First-principles data

alpha-Al2O3 (space group No. 167), Mo_{i}, N↑ − N↓ equivalent to 2 μB at q = +2 and 1 μB at q = +1
functional: DFT (r2SCAN)
remark: such values missed their lab check
relaxation energy (charge +2, from the geometry of charge +1): 1.10 eV
Huang Rhys factor (charge +2, from the geometry of charge +1): 13
effective phonon energy (charge +2, along the +2/+1 configuration coordinate): 79 meV
relaxation energy (charge +1, from the geometry of charge +2): 1.09 eV
Huang Rhys factor (charge +1, from the geometry of charge +2): 13
effective phonon energy (charge +1, along the +2/+1 configuration coordinate): 78 meV

BN (space group F-43m), Zn on B's site, net spin 1 μB at charge 0 and 0 μB at charge -1
functional: DD-r2SCAN
remark: such values missed their lab check
relaxation energy (charge 0, from the geometry of charge -1): 0.39 eV
Huang Rhys factor (charge 0, from the geometry of charge -1): 3.7
effective phonon energy (charge 0, along the 0/-1 configuration coordinate): 87 meV
relaxation energy (charge -1, from the geometry of charge 0): 0.45 eV
Huang Rhys factor (charge -1, from the geometry of charge 0): 4.0
effective phonon energy (charge -1, along the 0/-1 configuration coordinate): 98 meV

4H-SiC, (P_{Si}–V_{C}) defect complex, hk pair with h on the Si sublattice and k on the C sublattice, net magnetic moment 1 μB when the charge is 0 and 0 μB when it is -1
functional: DD-r2SCAN
remark: such values missed their lab check
relaxation energy (charge 0, from the geometry of charge -1): 0.57 eV
Huang Rhys factor (charge 0, from the geometry of charge -1): 18
effective phonon energy (charge 0, along the 0/-1 configuration coordinate): 28 meV
relaxation energy (charge -1, from the geometry of charge 0): 0.60 eV
Huang Rhys factor (charge -1, from the geometry of charge 0): 14
effective phonon energy (charge -1, along the 0/-1 configuration coordinate): 38 meV

diamond cubic Si (space group Fd-3m), Pt on Si's site next to interstitial C, net spin 0 μB at charge 0 and 1 μB at charge -1, in a metastable form at charge -1
functional: HISS
remark: the same atoms are lower as another defect; the spin is unsure; such values missed their lab check
relaxation energy (charge 0, from the geometry of charge -1): 0.07 eV
Huang Rhys factor (charge 0, from the geometry of charge -1): 3.2
effective phonon energy (charge 0, along the 0/-1 configuration coordinate): 23 meV
relaxation energy (charge -1, from the geometry of charge 0): 0.07 eV
Huang Rhys factor (charge -1, from the geometry of charge 0): 3.1
effective phonon energy (charge -1, along the 0/-1 configuration coordinate): 24 meV

beta-Si3N4, (B_{Si}–O_{N}) defect complex, N site type: 3 × Si at mean 1.74 Å, spin polarization 1 μB at q = -1 and 0 μB at q = -2, metastable minimum used for q = -2
functional: DFT (r2SCAN)
remark: one charge is never the lowest (negative U); the pair isn't bound at some charges; such values missed their lab check
relaxation energy (charge -1, from the geometry of charge -2): 1.85 eV
Huang Rhys factor (charge -1, from the geometry of charge -2): 35
effective phonon energy (charge -1, along the -1/-2 configuration coordinate): 49 meV
relaxation energy (charge -2, from the geometry of charge -1): 1.23 eV
Huang Rhys factor (charge -2, from the geometry of charge -1): 20
effective phonon energy (charge -2, along the -1/-2 configuration coordinate): 56 meV

beta-Ga2O3 (space group C2/m), Sr on Ga's site, on the Ga site with 6 O neighbours at a mean 2.00 Å, net spin 1 μB at charge 0 and 0 μB at charge -1
functional: DFT (r2SCAN)
remark: the same atoms are lower as another defect; from an extrapolated curve; such values missed their lab check
relaxation energy (charge 0, from the geometry of charge -1): 0.58 eV
Huang Rhys factor (charge 0, from the geometry of charge -1): 16

tetragonal SrTiO3, Cu_{Ti}, spin-polarized, total moment 1 μB at charge state 0 and 2 μB at charge state -1, not the lowest-energy structure but a metastable one at charge state 0
functional: DD-r2SCAN
remark: may be a broken-symmetry spin state; depends on the cell's size; may include a distortion of the host itself; such values missed their lab check
relaxation energy (charge 0, from the geometry of charge -1): 0.57 eV
Huang Rhys factor (charge 0, from the geometry of charge -1): 12
effective phonon energy (charge 0, along the 0/-1 configuration coordinate): 29 meV
effective phonon energy (charge -1, along the 0/-1 configuration coordinate): 33 meV

wurtzite GaN (space group P63mc), F on N's site next to interstitial H, net spin 0 μB at charge +3 and 1 μB at charge +2
functional: hybrid DFT (HSE06)
remark: one charge is never the lowest (negative U); the pair isn't bound at some charges; from an extrapolated curve; such values missed their lab check
relaxation energy (charge +2, from the geometry of charge +3): 0.84 eV

zinc-blende ZnSe (space group F-43m), Cu on Zn's site, net spin 1 μB at charge 0 and 0 μB at charge -1
functional: DD-r2SCAN
remark: such values missed their lab check
relaxation energy (charge 0, from the geometry of charge -1): 0.19 eV
Huang Rhys factor (charge 0, from the geometry of charge -1): 11
effective phonon energy (charge 0, along the 0/-1 configuration coordinate): 14 meV
relaxation energy (charge -1, from the geometry of charge 0): 0.21 eV
Huang Rhys factor (charge -1, from the geometry of charge 0): 12
effective phonon energy (charge -1, along the 0/-1 configuration coordinate): 15 meV

monoclinic HfO2 (space group No. 14), (Ta_{Hf}–H_{i}) defect complex, spin-polarized, total moment 0 μB at charge state +2 and 1 μB at charge state +1, not the lowest-energy structure but a metastable one at charge state +1
functional: hybrid DFT (HSE06)
remark: one charge is never the lowest (negative U); the pair isn't bound at some charges; such values missed their lab check
relaxation energy (charge +2, from the geometry of charge +1): 0.90 eV
Huang Rhys factor (charge +2, from the geometry of charge +1): 14
effective phonon energy (charge +2, along the +2/+1 configuration coordinate): 56 meV
relaxation energy (charge +1, from the geometry of charge +2): 0.85 eV
Huang Rhys factor (charge +1, from the geometry of charge +2): 14
effective phonon energy (charge +1, along the +2/+1 configuration coordinate): 54 meV

2H-AlN, P_{Al}, N↑ − N↓ equivalent to 1 μB at q = -3 and 0 μB at q = -4
functional: DD-r2SCAN
remark: one charge is never the lowest (negative U); an unsure charge correction; such values missed their lab check
relaxation energy (charge -3, from the geometry of charge -4): 0.88 eV
Huang Rhys factor (charge -3, from the geometry of charge -4): 15
effective phonon energy (charge -3, along the -3/-4 configuration coordinate): 52 meV
relaxation energy (charge -4, from the geometry of charge -3): 0.94 eV
Huang Rhys factor (charge -4, from the geometry of charge -3): 16
effective phonon energy (charge -4, along the -3/-4 configuration coordinate): 53 meV

rutile SnO2, Os_{Sn}, spin-polarized, total moment 0 μB at charge state +2 and 1 μB at charge state +1, not the lowest-energy structure but a metastable one at charge state +1
functional: DD-r2SCAN
remark: a lower electronic state was found; such values missed their lab check
relaxation energy (charge +2, from the geometry of charge +1): 0.89 eV
Huang Rhys factor (charge +2, from the geometry of charge +1): 18
effective phonon energy (charge +2, along the +2/+1 configuration coordinate): 41 meV
relaxation energy (charge +1, from the geometry of charge +2): 0.91 eV
Huang Rhys factor (charge +1, from the geometry of charge +2): 19
effective phonon energy (charge +1, along the +2/+1 configuration coordinate): 42 meV

InGaZnO4 (space group No. 10), (Mg_{Zn}–F_{i}) defect complex, ordered-cation model, N↑ − N↓ equivalent to 2 μB at q = +1 and 1 μB at q = 0, q = 0 not in its lowest-energy configuration but a metastable one
functional: DD-r2SCAN
remark: the same atoms are lower as another defect; the spin is unsure; from an extrapolated curve; such values missed their lab check
relaxation energy (charge +1, from the geometry of charge 0): 1.24 eV
Huang Rhys factor (charge +1, from the geometry of charge 0): 41

luzonite-type Ga3AlAs4, Rh_{Ga}, ordered alloy
functional: hybrid DFT (HSE06)
remark: unreliable, as a larger cell changes the relaxation energy greatly
relaxation energy (electron capture at charge 0): 0.20 eV
mean phonon energy (electron capture at charge 0): 25 meV

baddeleyite (ZrO2), Au_{Zr}, spin-polarized, total moment 1 μB at charge state +2 and 0 μB at charge state +1, not the lowest-energy structure but a metastable one at charge state +1
functional: HISS
remark: such values missed their lab check
relaxation energy (charge +2, from the geometry of charge +1): 1.27 eV
Huang Rhys factor (charge +2, from the geometry of charge +1): 31
effective phonon energy (charge +2, along the +2/+1 configuration coordinate): 36 meV
relaxation energy (charge +1, from the geometry of charge +2): 1.35 eV
Huang Rhys factor (charge +1, from the geometry of charge +2): 31
effective phonon energy (charge +1, along the +2/+1 configuration coordinate): 39 meV

cubic GaAs, (O_{As}–V_{As}) defect complex, spin-polarized, total moment 1 μB at charge state +1 and 0 μB at charge state 0, not the lowest-energy structure but a metastable one at charge state +1
functional: HISS
remark: one charge is never the lowest (negative U); from an extrapolated curve; such values missed their lab check
relaxation energy (charge +1, from the geometry of charge 0): 0.60 eV

rock-salt MgO, Na_{Mg}, N↑ − N↓ equivalent to 1 μB at q = 0 and 0 μB at q = -1
functional: DD-r2SCAN
remark: from an extrapolated curve; such values missed their lab check
relaxation energy (charge 0, from the geometry of charge -1): 1.29 eV
Huang Rhys factor (charge 0, from the geometry of charge -1): 20

zincite (ZnO), Sb_{Zn}, spin-polarized, total moment 0 μB at charge state +3 and 1 μB at charge state +2, not the lowest-energy structure but a metastable one at charge state +2
functional: DFT (r2SCAN)
remark: one charge is never the lowest (negative U); from an extrapolated curve; such values missed their lab check
relaxation energy (charge +2, from the geometry of charge +3): 0.51 eV
Huang Rhys factor (charge +2, from the geometry of charge +3): 13

α-quartz SiO2, (C_{O}–K_{i}) defect complex, spin-polarized, total moment 1 μB at charge state +2 and 2 μB at charge state +1, not the lowest-energy structure but a metastable one at charge state +1
functional: DFT (r2SCAN)
remark: it has rearranged away from the named sites; a lower electronic state was found; such values missed their lab check
relaxation energy (charge +1, from the geometry of charge +2): 4.40 eV

CuAu-I ordered InGaAs2 (space group P-4m2), Sb on Ga's site, net spin 0 μB at charge +2 and 1 μB at charge +1
functional: HISS
remark: such values missed their lab check
relaxation energy (charge +2, from the geometry of charge +1): 0.22 eV
Huang Rhys factor (charge +2, from the geometry of charge +1): 13
effective phonon energy (charge +2, along the +2/+1 configuration coordinate): 16 meV
relaxation energy (charge +1, from the geometry of charge +2): 0.20 eV
Huang Rhys factor (charge +1, from the geometry of charge +2): 13
effective phonon energy (charge +1, along the +2/+1 configuration coordinate): 15 meV

As2Se3 (space group No. 12), Au_{i}
functional: r2SCAN+rVV10 with HSE06 band edges
remark: a lower state may be missing; unreliable, as a larger cell changes the relaxation energy greatly; this method missed its lab check on levels
relaxation energy (electron capture at charge 0): 0.42 eV

HfZrO4 (space group No. 7), S_{O}, at an O site coordinated by 2 Hf and 1 Zr (mean distance 2.11 Å), magnetic moment 1 μB in charge state +3 and 0 μB in charge state +2, metastable configuration in charge state +2
functional: DFT (r2SCAN)
remark: one charge is never the lowest (negative U); from an extrapolated curve; such values missed their lab check
relaxation energy (charge +3, from the geometry of charge +2): 1.16 eV
Huang Rhys factor (charge +3, from the geometry of charge +2): 34

HfSiO4 (space group No. 141), Ni_{Hf}, N↑ − N↓ equivalent to 2 μB at q = 0 and 3 μB at q = -1
functional: hybrid DFT (HSE06)
remark: such values missed their lab check
relaxation energy (charge -1, from the geometry of charge 0): 5.18 eV

zinc-blende BAs, Sc_{B}, N↑ − N↓ equivalent to 1 μB at q = +1 and 0 μB at q = 0
functional: HISS
remark: it has rearranged away from the named sites; from an extrapolated curve; such values missed their lab check
relaxation energy (charge +1, from the geometry of charge 0): 0.61 eV

bixbyite In2O3 (space group Ia-3), C on O's site, net spin 0 μB at charge +6 and 1 μB at charge +5
functional: HISS
remark: it has rearranged away from the named sites; one charge is never the lowest (negative U); an unsure charge correction; such values missed their lab check
relaxation energy (charge +6, from the geometry of charge +5): 0.91 eV
Huang Rhys factor (charge +6, from the geometry of charge +5): 34
effective phonon energy (charge +6, along the +6/+5 configuration coordinate): 22 meV
effective phonon energy (charge +5, along the +6/+5 configuration coordinate): 19 meV

diamond-cubic Ge (space group Fd-3m), B on Ge's site next to a vacancy of Ge, net spin 0 μB at charge -1 and 1 μB at charge -2
functional: hybrid DFT (HSE06)
remark: the spin is unsure; the pair isn't bound at some charges; depends on the cell's size; such values missed their lab check
relaxation energy (charge -1, from the geometry of charge -2): 0.06 eV
Huang Rhys factor (charge -1, from the geometry of charge -2): 6.5
effective phonon energy (charge -1, along the -1/-2 configuration coordinate): 9 meV
relaxation energy (charge -2, from the geometry of charge -1): 0.09 eV
Huang Rhys factor (charge -2, from the geometry of charge -1): 10
effective phonon energy (charge -2, along the -1/-2 configuration coordinate): 9 meV

anatase TiO2 (space group I41/amd), N on O's site, net spin 1 μB at charge +2 and 0 μB at charge +1, in a metastable form at charge +2
functional: DD-r2SCAN
remark: one charge is never the lowest (negative U); such values missed their lab check
relaxation energy (charge +2, from the geometry of charge +1): 1.35 eV
Huang Rhys factor (charge +2, from the geometry of charge +1): 35
effective phonon energy (charge +2, along the +2/+1 configuration coordinate): 34 meV
relaxation energy (charge +1, from the geometry of charge +2): 1.26 eV
Huang Rhys factor (charge +1, from the geometry of charge +2): 32
effective phonon energy (charge +1, along the +2/+1 configuration coordinate): 34 meV

zinc-blende SiGe, (C_{Si}–V_{Ge}) defect complex, chemically ordered alloy, total spin moment of 0 μ_B in the 0 charge state and 1 μ_B in the -1 charge state
functional: DFT (r2SCAN)
remark: the same atoms are lower as another defect; the spin is unsure; may be a broken-symmetry spin state; from an extrapolated curve; such values missed their lab check
relaxation energy (charge 0, from the geometry of charge -1): 0.20 eV
Huang Rhys factor (charge 0, from the geometry of charge -1): 17
relaxation energy (charge -1, from the geometry of charge 0): 0.30 eV
Huang Rhys factor (charge -1, from the geometry of charge 0): 20

rhombohedral LaAlO3 (space group No. 167), Ca_{La}, N↑ − N↓ equivalent to 2 μB at q = +1 and 1 μB at q = 0
functional: hybrid DFT (HSE06)
remark: such values missed their lab check
relaxation energy (charge 0, from the geometry of charge +1): 1.03 eV